Within r²SCAN, an isolated 0.62 nm thick (111) slab of nickel disilicide (No. 225) (6-atomic-layer slab, both surfaces Si-terminated, unrelaxed spacing of 0.78 Å to the subsurface Ni layer, ordered F adlayer (8 atoms/nm²) on the top surface, T = 300 K, transport along [12̄1]) (remark: not checked against measurements; for the clean film: a slightly lower magnetic state may exist) is found to have a ballistic conductance normalised by that of the bare film for the same transport direction of 1.14.
An isolated 0.68 nm thick (110) slab of iridium (No. 225) (5 atomic layers thick, top surface covered by an ordered nitrogen overlayer at 9.5 atoms nm⁻², T = 300 K, current ∥ [11̄0]) was studied in PBEsol + non-self-consistent spin-orbit coupling on rescaled r²SCAN geometries (remark: not checked against measurements; for the clean film: functionals differ widely on its moments), where its ballistic conductance normalised by that of the bare film for the same transport direction equals 0.915.